DFT results

At the optB88-vdW//rev-vdW-DF2 level, SiH2CH3 on Si-terminated NbSi2(10-12) with a preadsorbed CH3O density of 7.8 × 10¹⁴ cm⁻² (supercell area of 1.53 nm²) (remark: the same calculation in rev-vdW-DF2 missed its lab check on clean surfaces; the surface itself rearranges; an adsorbed state may be short-lived) shows a formation energy w.r.t. CH4(g) + SiH4(g) + H2(g) of 0.70 eV and an adsorption energy relative to that on the clean surface (positive = destabilized) of 1.34 eV.
At the r²SCAN+rVV10 on rescaled r²SCAN geometries level, interstitial Br (Br_i) diffusion in tetragonal TiAlN2 in I41/amd (resting state: Br_N + kicked-out N) (remark: not checked against measurements; the small cell strains the interstitial, raising its energy; the small cell strains the saddle, raising its energy; a lower path may have been missed; by separate channels that join only at a higher energy) shows a migration energy E_m within the (001) plane excluding ZPE of 4.15 eV and an activation energy for migration in the (001) plane including r2SCAN zero-point energy of 4.15 eV.
At the RPBE//rev-vdW-DF2 level, the MoI* + H* → Mo* + HI* step on the Si-terminated (110) facet of Mo5Si3 (remark: the path's real top is probably higher; only an estimate, as no saddle converged; the top lies below the separated reactants or products) shows an activation energy relative to the separately adsorbed reactants of 2.44 eV.
According to HSE06 + transition-state theory with a kT/h prefactor, an unsaturated Ge bond with Ge_2Si back-bonds near the SiO2/Si0.25Ge0.75(001) interface, Si0.25Ge0.75 being strain-free (0.5 Å into the Si0.25Ge0.75 from interface 2, total charge -1, reaction: Ge-H + H in a bond of the channel → bare Ge + H2) (remark: one path at one site in one model; the bonds that change differ from those named; the products have a lower arrangement; this method missed its lab check) has a common logarithm of the zero-point-corrected back-reaction rate in s⁻¹ at 125 °C of 8.6 and a common logarithm of the zero-point-corrected back-reaction rate in s⁻¹ at 400 °C of 10.6.
According to HSE06, the (Be_Al + V_Al) complex in w-AlN (charge -1, spin 3/2, about Cs symmetry, nucleus: Al with 4 N at 1.87 to 1.91 Å, 3.67 Å from the atom with the most spin, mean of 2 alike) (remark: a state with opposed spins is lower; the ground state is unsure; the isotropic part lacks core polarization) has a ²⁷Al isotropic hyperfine coupling constant of -8.79 MHz and a ²⁷Al anisotropic hyperfine constant b (A∥ = a + 2b) of 0.35 MHz.
According to PBEsol (partly with r²SCAN force constants) + T-matrix and Boltzmann transport, the point defect Ni_i in wurtzite GaN in P63mc (neutral point defects, number density 1·10²⁰ cm⁻³) (remark: the same calculation in r2SCAN missed its lab check; rough, as an atom is too loosely held to be harmonic) has an average inverse phonon lifetime due to defects at 1 THz of 3.9 ns⁻¹, an average inverse phonon lifetime due to defects at 1.5 THz of 4.2 ns⁻¹, an average inverse phonon lifetime due to defects at 2 THz of 9.0 ns⁻¹, an average inverse phonon lifetime due to defects at 3 THz of 52 ns⁻¹, an average inverse phonon lifetime due to defects at 4 THz of 64 ns⁻¹ and an average inverse phonon lifetime due to defects at 6 THz of 72 ns⁻¹.
At the LC-ωPBE-D3(BJ)/SMD//B3LYP-D4 with no outer waters and a literature proton hydration energy level, the acid dissociation [Fe(C2O4)(H2O)4] ⇌ [Fe(C2O4)(OH)(H2O)3]⁻ + H⁺ in water (ligand, in any protonation state: oxalate) (remark: the same calculation in ωB97M-V/SMD missed its lab check; the method's mean absolute error on like measurements is 4.1 log units) shows an acid ionization constant (pK_a) at 25 °C of 11.9.
According to HSE06-D3(BJ)//r²SCAN+rVV10, the reaction LaI3* → La vacancy + LaI3(g) at a top La atom (originally bonded to 8 Cl) on LaCl3(10-10) (1.96 nm² cell) (remark: not checked against measurements; a state may be metastable) has an energy to desorb the etch product of 5.47 eV.